DFT results

RPBE gives the Σ7 (21-30)[0001] symmetric tilt grain boundary in hcp Ru (tensile loading along the GB normal, 0 K, lateral cell constrained, 54 sites, minimum in-plane width 4.3 Å, GBs 12 Å apart) (remark: not checked against measurements) a fractional change in ideal strength under tension relative to the perfect lattice pulled identically in its smallest cell of -33.3 %.
r2SCAN gives the Σ11 (113)[1-10] symmetric tilt grain boundary in fcc Ir (tensile loading along the GB normal, 0 K, lateral cell constrained, 22 sites, minimum in-plane width 2.7 Å, GBs 13 Å apart) (remark: not checked against measurements; less sure, as a step didn't converge; the boundary gave way in part first, so it may depend much on the loading steps) a fractional change in ideal strength under tension relative to the perfect lattice pulled identically in its smallest cell of -24.6 %.